First-principles data

crystal & space group & system & theory & remark & result \\
\hline
ordered W0.5Mo0.5O3 & Pm & chlorine dopant on an oxygen site (ClO) (site 1 of 6), 1/24 substitution & rSCAN & doubtful: the moment doesn't fit the electron count, so bands are partly filled on this k-mesh & net spin magnetisation per cell 0.774 μB; highest spin magnetic moment among all atomic sites 0.226 μB \\
CuRh3Y2 & R-3m & - & optPBE-vdW & - & near-Fermi-level density of states (DOS, window half-width ≈ 0.4 eV) 0.742 states/eV per atom \\